When a (11-20)-oriented surface of La2Y3 (R-3m) (7.2 Å thick) is calculated with HSE12 (remark: doubtful: it includes the strain energy of another functional's geometry), the surface energy γ is 0.98 J/m2.
When Cl_Te (next to 4 Te and 2 Zr) in zirconium pentatelluride (Cmcm) (1/30 substitution) is calculated with optB88-vdW, the computed highest occupied to lowest unoccupied eigenvalue gap is 0.000 eV.
We ran BEEF-vdW on a (10-10)-oriented surface of HfAu2Al (P63/mmc) (3.8 Å thick) and found that its near-Fermi-level density of states (DOS, window half-width ≈ 0.2 eV) is 1.124 states/eV per atom.
We ran r2SCAN+rVV10 on B_Mn^× in TaMnB4 (P6/mmm) (48 atoms per supercell, pure elements as reference) and found that its defect formation enthalpy ΔH_f is 4.30 eV.
When a (010)-oriented surface of CaAu3Sn3 (P21/m) (4.7 Å thick) is calculated with r2SCAN+SOC, the computed bandgap energy is 0.00 eV.
We ran DFT-r2SCAN on a (110)-oriented surface of RhPdGa (I4mm) (12.3 Å thick) and found that its computed bandgap energy is 0.00 eV.
We ran DFT-PBEsol on Pb substituting for Ag in Pt2AuAg3 (P-3m1) (1 in 18) and found that its near-Fermi-level density of states (DOS, window half-width ≈ 0.4 eV) is 0.411 states/eV per atom.
We ran DFT-PBEsol on V_Ir^× in IrB3 (P-6m2) (72-site supercell) and found that its near-Fermi-level density of states (DOS, window half-width ≈ 0.4 eV) is 0.382 states/eV per atom.
We ran DFT-PBEsol on a (10-10)-oriented surface of Ni2Zn2Ge (P-3m1) (13.6 Å thick) and found that its near-Fermi-level density of states (DOS, window half-width ≈ 0.2 eV) is 0.456 states/eV per atom.
We ran DFT-PBEsol on CdSrCa3O5 (Cm) and found that its effective mass of electrons is 0.40 m₀.
We ran r2SCAN+D3(BJ) on vanadium on the Zn site in stannite Cu2ZnGeTe4 (1/5 substitution) (remark: doubtful: the moment doesn't fit the electron count, so bands are partly filled on this k-mesh) and found that its net spin magnetic moment per cell is 2.25 Bohr magnetons and its largest local magnetic moment (spin contribution) is 2.321 Bohr magnetons.
When N_i^× in Ga7N2P3As2 (P1) (28-site supercell) is calculated with DFT-HSE06, the computed widest DOS gap near the Fermi level E_F is 0.585 eV, the computed highest occupied to lowest unoccupied eigenvalue gap is 0.585 eV, the net spin magnetic moment per cell is 1 Bohr magnetons and the largest local magnetic moment (spin contribution) is 0.306 Bohr magnetons.
When V_Zn^× (site 6 of 7) in Zn7S2Se5 (Cm) (42-site supercell) is calculated with DFT-HSE06 (remark: doubtful: the moment doesn't fit the electron count, so bands are partly filled on this k-mesh), the computed widest DOS gap near the Fermi level E_F is 2.327 eV, the computed highest occupied to lowest unoccupied eigenvalue gap is 0.000 eV, the net spin magnetic moment per cell is 0.999 Bohr magnetons and the largest local magnetic moment (spin contribution) is 0.301 Bohr magnetons.
We ran DFT-HSE06 on a (100)-oriented surface of Ti2Te3 (C2/m) (6.0 Å thick) (remark: doubtful: it includes the strain energy of another functional's geometry) and found that its surface energy γ is 0.05 J/m2.
We ran HSE12+SOC on a (100)-oriented surface of Pb3CdS4 (Imm2) (10.1 Å thick) (remark: doubtful: it includes the strain energy of another functional's geometry) and found that its surface energy γ is 0.40 J/m2.
When W substituting for Sc in ScGaAl (P-6m2) (1 in 12) is calculated with DFT-r2SCAN, the unit-cell parameter a is 4.332 angstrom, the lattice parameter c is 3.213 angstrom, the doped-site bond distance d_avg, averaged over the 14 nearest neighbours is 2.984 angstrom and the change in cell volume per atom is -1.724 %.
We ran DFT-PBEsol on the (11-20) surface of Sc4Ir3Ag (R-3m) (11.4 Å film) and found that its computed bandgap energy is 0.00 eV.
When a sheet of In3GaTeSe3 (Pm) (2 monolayers) is calculated with r2SCAN+D3(BJ), the directional harmonic mean hole mass ⟨1/m_h*⟩⁻¹ is 3.061 m₀.
When V_Pd^× (next to 1 Au, 8 Pd and 3 Pt) in PtPd6Au2 (C2/m) (36-site supercell) is calculated with r2SCAN+rVV10, the near-Fermi-level density of states (DOS, window half-width ≈ 0.4 eV) is 1.311 states/eV per atom.
We ran r2SCAN+rVV10 on a (010)-oriented surface of FeBi2SnO6 (P21/c) (6.0 Å thick) (remark: doubtful: it includes the strain energy of another functional's geometry) and found that its surface energy γ is 0.94 J/m2.
When the (100) surface of Cr5Co (Cmmm) (5.9 Å film) is calculated with DFT-r2SCAN (remark: doubtful), the workfunction is 4.78 eV.
We ran DFT-PBEsol on Ga_Sn in Fe2MnSnN (P4/mmm) (dopant: Ga, 12.5%) (remark: doubtful: the cells may be in different spin or electronic states, so their differences needn't come from the stated change) and found that its near-Fermi-level density of states (DOS, window half-width ≈ 0.4 eV) is 0.976 states/eV per atom and its DOS spin polarization near E_F is -23.19 %.
When a (010)-oriented surface of MnFeGe (Pmmn) (5.7 Å thick) is calculated with mBEEF, the computed bandgap energy is 0.00 eV.
When V_Hf^× (site 2 of 2) in BaHf4S8 (R-3m) (26-site supercell) is calculated with rev-vdW-DF2, the near-Fermi-level density of states (DOS, window half-width ≈ 0.4 eV) is 0.363 states/eV per atom.
When Ca2Mg2Ag3Au5In4 (Cm) is calculated with PET-OMat-S (machine-learned potential), the E_form is -0.43 eV per atom.
When Cr3Si-type Nb3Si is calculated with DFT-HSE06, the near-Fermi-level density of states (DOS, window half-width ≈ 0.4 eV) is 0.884 states/eV per atom.
We ran DFT-HSE06 on YbHBr (P4/nmm) and found that its K_0 is 13 GPa.
When AlGa3P2As2 (P-1) is calculated with DFT-HSE06, the average distance between Al and its 4 nearest neighbours is 2.444 angstrom.
We ran N12 on Be_Zn in zinc telluride (P6422) (1/12 substitution) and found that its energy of substitution is 0.57 eV.
We ran DFT-HSE06 on a (001)-oriented surface of AuBiTe (P213) (13.8 Å thick) (remark: doubtful: it includes the strain energy of another functional's geometry) and found that its surface energy γ is 0.24 J/m2.
We ran DFT-HSE06 on a (001)-oriented surface of Au5Zn2 (C2/c) (11.0 Å thick) (remark: doubtful: it includes the strain energy of another functional's geometry) and found that its surface energy γ is 0.92 J/m2.
When a (100)-oriented surface of ordered InP0.6Sb0.4 (C2) (9.7 Å thick) is calculated with DFT (LDA) (remark: doubtful: it includes the strain energy of another functional's geometry), the surface energy γ is 0.83 J/m2.